Calculated properties

PET-MAD-S 1.6 (machine-learned potential) predicts that Nb4TiMo3 in P4/mmm, tetragonal has a lowest optical phonon at the zone centre (negative if imaginary) of 55.04 cm⁻¹. PBEsol predicts that Sc2RhNi in P4/mmm, tetragonal has a lowest optical phonon at the zone centre (negative if imaginary) of 129.6 cm⁻¹.